| formula | space group | theory | remark | magnetization M [μ_B/atom] |
|---|---|---|---|---|
| Hg₅ZrMg₃ | R3m | r2SCAN+rVV10 | - | 0.0 |
| Pt₂YTe₆ | P-3m1 | rev-vdW-DF2 | - | 0.0 |
| Mg₂K₂H₃F₃ | R-3m | r2SCAN+rVV10 | - | 0.0 |
| BeCu₃Li₂ | P4/mmm | r2SCAN | - | 0.0 |
| CsCaN₃Cl₂ | Pnma | r2SCAN | - | 0.0 |
| Zr₂MgCaN₄ | P2/m | r2SCAN | - | 0.0 |
| Cr₃In₅O₁₂ | I2₁3 | r2SCAN+U | - | 0.5 |
| α-trilithium nitride | - | LDA | - | 0.0 |
| Lu₂O₂ClF | P4/nmm | optB86b-vdW | - | 0.0 |
| chalcopyrite zinc germanium diarsenide | - | r2SCAN+rVV10 | - | 0.0 |
| Na₂BH₄ | P3m1 | r2SCAN | - | 0.0 |
| NbNi5Ga4 | P-3m1 | r2SCAN | - | 0.0 |
| ZnK₂SiSe₄ | I-42m | r2SCAN | - | 0.0 |
| Ti3Ta2Mo2Zn | P4/mmm | r2SCAN | - | 0.0 |
| KLiTa2O6 | P4mm | r2SCAN | - | 0.0 |
| SnAlLa | P-6m2 | r2SCAN | - | 0.0 |
| EuLi₄P₂ | R-3m | r2SCAN | - | 1.0 |
| Pr2ScRhO6 | P21/c | PBEsol | 4f moments left out | 0.0 |
| Be₂CaN₂ | P-3m1 | HSE06 | - | 0.0 |
| BaHg2In6 | P4/mmm | PBEsol | - | 0.0 |
| HgW2AsS3 | P-6m2 | HSE06 | - | 0.0 |
| Mg₆SbPN₂ | Imm2 | r2SCAN | - | 0.0 |
| YSiB3O8 | P212121 | r2SCAN | - | 0.0 |
| γ''-NbNi3 | I4/mmm | r2SCAN | - | 0.0 |
| Sn₂Pb₅Sr | I4/mmm | PBEsol | - | 0.0 |
| NiHf₄P₂Te₂ | P-3m1 | r2SCAN+rVV10 | - | 0.0 |
| TaRbCl₆ | C2/c | r2SCAN+rVV10 | - | 0.0 |
| Be₃Nb₂B | P-6m2 | r2SCAN | - | 0.0 |
| TaBe₄NaO₇ | F-43m | r2SCAN | - | 0.0 |
| LaSrBr₅ | P2₁/c | r2SCAN | - | 0.0 |
| ScOI (scandium oxyiodide) | P4/nmm | r2SCAN+rVV10 | - | 0.0 |
| YSbSe | P4/nmm | r2SCAN+rVV10 | - | 0.0 |